We ran rev-vdW-DF2 on the reaction CH3CCHCCH2* → CH2CCHCCH2* + H* on Al/Rh-terminated RhAl(110) (remark: not checked against measurements) and found that its reaction energy E_rxn, non-interacting separate adsorbates is -0.10 eV.

When the etch step (*Si)3Si• + Br2(g) → (*Si)3SiBr + Br(g) (the dangling bond taking Br from Br2) on slab of Si(111) whose top-layer atoms are each capped with one H (simulation cell of 1.15 nm²) is calculated with HSE06-D3(BJ)//r2SCAN+rVV10 (remark: not checked against measurements; without the halogen atom's spin-orbit coupling), the overall reaction energy (isolated reactants to isolated products) is -1.54 eV.

When the reaction Ru(dmbd)* + O* → Ru(CH3C(CH)C(CH2)CH3)* + OH* on Ru(0001) (dmbd: 2,3-dimethylbutadiene) is calculated with r2SCAN+rVV10//rev-vdW-DF2 (remark: this method puts whole depositions too far uphill), the reaction energy E_rxn, non-interacting separate adsorbates is 0.49 eV.

We ran RPBE//rev-vdW-DF2 on the elementary step *RhI → *Rh + *I on Rh(111) (remark: this method puts whole depositions too far uphill) and found that its reaction energy E_rxn, non-interacting separate adsorbates is 0.04 eV.

We ran r2SCAN+rVV10//rev-vdW-DF2 on the reaction Sc(cyclo[CCHCHCHCH])Cp2* → ScCp2* + cyclo[CCHCHCHCH]* on Al/Sc-terminated Al3Sc(111) (remark: this method puts whole depositions too far uphill; the surface itself rearranges) and found that its reaction energy E_rxn, non-interacting separate adsorbates is 0.15 eV.

When the reaction (Cp)* + O* → cyclo[CCHCHCHCH]* + OH* on Co(0001) is calculated with optB88-vdW//rev-vdW-DF2 (remark: not checked against measurements), the reaction energy E_rxn, non-interacting separate adsorbates is 0.95 eV.

When bond cleavage in CH3NH* yielding CH3N* and H* on the Mo/N-terminated (001) facet of β-phase Mo2N is calculated with r2SCAN+rVV10//rev-vdW-DF2 (remark: not checked against measurements), the reaction energy E_rxn, non-interacting separate adsorbates is -0.08 eV.

When the elementary step *IrCl → *Ir + *Cl on Ir(111) is calculated with optB88-vdW//rev-vdW-DF2 (remark: this method puts whole depositions too far uphill), the reaction energy E_rxn, non-interacting separate adsorbates is 0.91 eV.

We ran rev-vdW-DF2 on the dissociation step C2(a) → 2 C(a) on Al3Ta(110) with an outermost Al layer (remark: not checked against measurements) and found that its reaction energy E_rxn, non-interacting separate adsorbates is 1.18 eV.

When the etch step *MoI + *I → MoI2(g) (the Mo is an adatom, and takes I from the terrace) on Mo(110) with 3.6 I/nm² on the terrace (surface area of 1.12 nm² per cell) is calculated with rev-vdW-DF2//r2SCAN+rVV10 (remark: not checked against measurements; other bonds change too), the reaction energy with the adsorbed products as the final state is 0.02 eV.

We ran r2SCAN+rVV10 on the reaction Mo(C6H6)* + H2 → MoH(C6H6·H)* on amorphous Al2O3 (7.2 OH/nm²) after the reaction Mo(C6H6)2 → Mo(C6H6)* + C6H6 (A = 1.11 nm² per cell) (remark: not checked against measurements; one patch of a glass that a learned potential made; the precursor's own reaction is doubtful; the slab has a lower form) and found that its reaction energy from the separated reactants to the adsorbed products is 0.05 eV.

When the conversion of adsorbed AlH(CH3)2Cl and adsorbed Ir(CO)3 into adsorbed Al(CH3)2Cl and adsorbed IrH(CO)3 on Al/Ir-terminated IrAl(110) is calculated with RPBE//rev-vdW-DF2 (remark: this method puts whole depositions too far uphill; a bond is so stretched that an adsorbate may be little more than its pieces), the reaction energy E_rxn, non-interacting separate adsorbates is 0.43 eV.

We ran HSE06-D3(BJ)//r2SCAN+rVV10 on the reaction SiMe2(nBu)(NMe2) → SiMe2(nBu)* + NMe2* (SiMe2(nBu)(NMe2) = butyl(dimethylamino)dimethylsilane) on amorphous HfO2 surface with an OH density of 6.7 nm⁻² (A = 1.19 nm² per cell) (remark: not checked against measurements; one patch of a glass that a learned potential made) and found that its reaction energy from the separated reactants to the adsorbed products is 0.09 eV.

When the reaction Co(tmeda)(C2H5)Cl* + H* → Co(tmeda)Cl* + C2H6* on Al/Co-terminated CoAl(110) (tmeda: tetramethylethylenediamine) is calculated with optB88-vdW//rev-vdW-DF2 (remark: this method puts whole depositions too far uphill; the program warned about an electronic state), the reaction energy E_rxn, non-interacting separate adsorbates is -0.90 eV.

We ran r2SCAN+rVV10 on the reaction [C4H10O3P]H* + Hf(NMe2)4 → [C4H10O3P]Hf(NMe2)3* + HNMe2 (Hf(NMe2)4 = tetrakis(dimethylamido)hafnium) at a full inhibitor layer of butylphosphonic acid (bound by BuPO3H2 + OH* → PC4H10O3* + H2O; 3.4 per nm²) on amorphous TiO2 surface with an OH density of 4.1 nm⁻² (A = 1.46 nm² per cell) (remark: not checked against measurements; one patch of a glass that a learned potential made) and found that its reaction energy from the separated reactants to the adsorbed products is -2.05 eV.

When the reaction O-H* + Ru(EtCp)2 → O-Ru(EtCp)* + EtCpH (Ru(EtCp)2 = bis(ethylcyclopentadienyl)ruthenium) on Mo native oxide, modeled as a-MoO3 with 4.1 OH/nm² (A = 1.46 nm² per cell) is calculated with r2SCAN+rVV10 (remark: not checked against measurements; one patch of a glass that a learned potential made), the reaction energy from the separated reactants to the adsorbed products is -0.69 eV, the overall reaction energy, separated reactants to separated products is 0.47 eV, the ΔEr for non-interacting reactants going to non-interacting products, with the surface annealed is 0.37 eV and the reaction energy for desorption of the gaseous product is 1.16 eV.

When the etch step *Zn + *OH + HF(g) → *Zn-F + H2O(g) (HF turning OH into H2O) on hydroxylated wurtzite ZnO(0001), with 5.6 bridging OH per nm² (surface area of 1.08 nm² per cell) is calculated with r2SCAN+rVV10 (remark: not checked against measurements; the polar slab has an unscreened field; the product is barely a minimum), the energy of the adsorbed product state with respect to the separated reactants is -1.26 eV and the desorption energy of the gaseous reaction product is 0.82 eV.

We ran RPBE//rev-vdW-DF2 on the reaction Ni(CH2CHCH2)(Cp)* + H* → Ni(Cp)* + CH3CHCH2* on Ni(111) (remark: this method puts whole depositions too far uphill) and found that its reaction energy E_rxn, non-interacting separate adsorbates is -1.44 eV.

We ran RPBE//rev-vdW-DF2 on the reaction H2O* → OH* + H* on Si-terminated C49-TiSi2(021) (axes a < c < b) (remark: not checked against measurements) and found that its reaction energy E_rxn, non-interacting separate adsorbates is -1.18 eV.

When the reaction CH3NCH* → CH3N* + CH* on N/Ti-terminated TiN(100) is calculated with r2SCAN+rVV10//rev-vdW-DF2 (remark: not checked against measurements), the reaction energy E_rxn, non-interacting separate adsorbates is 1.10 eV.

When the reaction Ca-O + H2O → Ca-OH + H-O of one molecule with one Ca-O bond in amorphous phase of CaMgSi2O6 (min. found across such bonds) is calculated with PBE0-D3(BJ) on r2SCAN+rVV10 geometries (remark: the same calculation in r2SCAN+rVV10 missed its lab check on reaction energies; a learned potential made the glass; the search is unsure in glasses with a metal), the energy of the product minus that of the free molecule plus the empty glass is -1.07 eV.

We ran optB88-vdW//rev-vdW-DF2 on the reaction SiHI2* → SiHI* + I* on Si-terminated tetragonal WSi2(112) (remark: not checked against measurements) and found that its reaction energy E_rxn, non-interacting separate adsorbates is -0.47 eV.

When the surface reaction of acac ligands with adsorbed N2H4 to adsorbed Hacac and NH2NH on Cu(111) (Hacac: acetylacetone (enol), acac: acetylacetonate) is calculated with rev-vdW-DF2 (remark: not checked against measurements), the reaction energy E_rxn, non-interacting separate adsorbates is -0.03 eV.

When Al(CH3)I2(ads) → AlI2(ads) + CH3(ads) on Al3Ti(110) with Al termination is calculated with rev-vdW-DF2 (remark: this method puts whole depositions too far uphill), the reaction energy E_rxn, non-interacting separate adsorbates is 0.23 eV.

When the reaction CHNH2* → CNH2* + H* on Si-terminated tetragonal MoSi2(112) is calculated with rev-vdW-DF2 (remark: not checked against measurements; the surface itself rearranges), the reaction energy E_rxn, non-interacting separate adsorbates is -0.16 eV.

When the reaction (Cp)* → CHCHCHCHCH* on W(110) is calculated with RPBE//rev-vdW-DF2 (remark: not checked against measurements), the reaction energy E_rxn, non-interacting separate adsorbates is -0.61 eV.

When the reaction N-H* + Ru(EtCp)2 → N-Ru(EtCp)* + EtCpH (Ru(EtCp)2 = bis(ethylcyclopentadienyl)ruthenium) at a full inhibitor layer of methanesulfonic acid (bound by MeSO3H + NH2* → CH3SO3* + NH3; 3.4 per nm²) on a-Si3N4 with 4.3 NH2/nm² and 4.3 NH/nm² (A = 1.16 nm² per cell) is calculated with rev-vdW-DF2//r2SCAN+rVV10 (remark: not checked against measurements; its edge-sharing tetrahedra may be unusually reactive; one patch of a glass that a learned potential made; the slab has a lower form), the reaction energy from the separated reactants to the adsorbed products is 2.89 eV and the overall reaction energy, separated reactants to separated products is 3.16 eV.

When the reaction Si-O + NH3 → Si-NH2 + H-O of one molecule with one Si-O bond in H-free amorphous silicon oxycarbide with 9 at.% C (Si42C10O64 model) (one bond chosen as representative, 1.61 Å long, coordination 4 O at the attacked Si and 2 Si at the leaving O, angle at that O 122°) is calculated with rev-vdW-DF2 on r2SCAN+rVV10 geometries (remark: the same calculation in r2SCAN+rVV10 missed its lab check on reaction energies; the glass is a bond-switching model; other bonds change too), the energy of the product minus that of the free molecule plus the empty glass is 1.01 eV.

When the reaction CHC* → CH* + C* on Hf/N-terminated HfN(100) is calculated with r2SCAN+rVV10//rev-vdW-DF2 (remark: not checked against measurements; the program warned about an electronic state), the reaction energy E_rxn, non-interacting separate adsorbates is 1.55 eV.

We ran RPBE//r2SCAN+rVV10 on the reaction Sb (adatom) + As (top layer) → Sb (top layer) + As (adatom) (an adatom's exchange into the top layer) on otherwise bare Si(001)-2×1 surface with a full top layer of As atoms (A = 2.36 nm² per surface cell) (remark: not checked against measurements) and found that its energy of the products relative to the reactants is 1.14 eV and its reaction energy for forming the product at the most favorable site found is 0.35 eV.

We ran r2SCAN+rVV10 on the reaction Si-O + H2O → Si-OH + H-O of one molecule with one Si-O bond in amorphous phase of SiO2 (a single 1.65 Å bond, picked for its low product energy, between the attacked Si (bound to 4 O) and the leaving O (bound to 2 Si, bond angle 157°)) (remark: this method missed its lab check on reaction energies; a learned potential made the glass) and found that its energy of the product minus that of the free molecule plus the empty glass is -0.89 eV.

We ran r2SCAN+rVV10//rev-vdW-DF2 on CHCHCCC(ads) → CHCHC(ads) + C2(ads) on mixed-terminated (Ni/Si) NiSi(111) (remark: not checked against measurements) and found that its reaction energy E_rxn, non-interacting separate adsorbates is -0.19 eV.